Calculated properties

When TiAl6NiO12 (space group R-3) is calculated with DFT-r2SCAN, the atomic volume is 9 Å^3/atom.
We ran DFT-r2SCAN on Al4InNa3K2Rb6F24 (space group Cm) and found that its self-trapped hole level depth is 4.17 eV and its self-trapping energy for holes is 2.02 eV.
When CrInMnS4 (space group Imma) is calculated with DFT-r2SCAN, the bulk modulus B0 is 79 GPa.
We ran DFT-r2SCAN on Ta4TiN5 (space group R-3m) and found that its magnetic moment per atom is 0.0 μ_B/atom.